Calculated properties

Within SevenNet-0 (machine-learned potential), the (001) surface plane of alpha-O4Sr2V (I4/mmm) (d_slab = 6.3 Å) is found to have a surface energy of 0.60 J/m².
Within PET-MAD-S 1.6+D3(BJ) (machine-learned potential), the (11-20) surface of ScCdInO4 (R3m) (8.5 Å film) is found to have a surface energy of 1.31 J/m².
Within DFT (PBEsol), the (10-10) surface plane of N3VZr2 (P-3m1) (d_slab = 10.9 Å) (remark: doubtful) is found to have a surface energy of 2.49 J/m².
Within MACE-MPA-0 (machine-learned potential), the (11-20) surface of CdSnAs2 (R-3m) (6.0 Å film) is found to have a surface energy of 0.46 J/m².
The (11-20) surface of Al3P2As (P3m1) (5.9 Å film) was studied in PBE+D3(BJ) (remark: doubtful: it includes the strain energy of another functional's geometry), where its surface energy equals 1.12 J/m².
The (11-20) surface plane of As2BeGe (P3m1) (d_slab = 5.7 Å) was studied in DFT (PBE) (remark: doubtful: it includes the strain energy of another functional's geometry), where its surface energy equals 0.64 J/m².
The (100) surface of NaFeAs (P4/nmm) (3.9 Å film) was studied in DFT (PBEsol) (remark: doubtful), where its surface energy equals 1.09 J/m².
The (111) surface plane of Mo (Im-3m) (d_slab = 3.6 Å) was studied in r2SCAN meta-GGA (remark: doubtful: it includes the strain energy of another functional's geometry), where its surface energy equals 3.17 J/m². In experiments on Mo (Im-3m), the mean surface energy is 1.96 J/m² (at melting point).